Calculated properties

Crystal  Symmetry  System  Method  Result
CaNi2Si2  I4/mmm  -  LDA  enthalpy of formation -0.66 eV/atom
ordered Sc0.8Al0.2N  R-3m  N-site O (O(N)) (site 3 of 3), on 1 of 20 sublattice sites  SevenNet-0 (machine-learned potential)  ΔE_sub -3.07 eV
W3Te2S4  -  sheet  PBE  highest Gamma-point phonon wavenumber of the calculated cell 393.7 cm^-1
In2GaN3  P3m1  -  PBEsol  cell parameter a 3.405 angstrom; unit-cell parameter c 8.398 angstrom; ρ_calc 6.722 g/cc; avg. NN distance r_NN 2.044 angstrom; closest atom–atom distance 1.926 angstrom
CsRbBa2I6  Pmn21  -  PET-MAD-S 1.6 (machine-learned potential)  volume 48.8 Å³ per atom
YPtGa3  I-4m2  Zn substituting for Ga (5-fold site), 1 in 15  PET-MAD-S 1.6 (machine-learned potential)  ΔE_sub 0.19 eV
Zr2SnGeO8  I-42m  -  PBEsol  volume 10.9 Å³ per atom
MgZn2S3  R3m  neutral S vacancy defect (Vac(S)) (next to 1 Mg and 3 Zn), periodic cell with 24 atoms  PBEsol+D3  calculated widest gap in the density of states around E_F 1.318 eV; calculated energy gap between occupied and unoccupied states 1.318 eV